First-principles data

With GFN1-xTB (tight binding), we obtain for ordered Si$_{0.5}$Ge$_{0.5}$ (P6$_{3}$/mmc) an average DOS within approximately ±0.2 eV of the Fermi level of 0.460 states/eV per atom, a mean carrier speed at the Fermi energy of 6.460 10⁵ m/s and a ΔE relative to Cm of 369.9 meV/atom. With GFN1-xTB (tight binding), we obtain for Al$_{3}$P$_{2}$As (C222$_{1}$) an average volume per atom of 21.4 A^3/atom.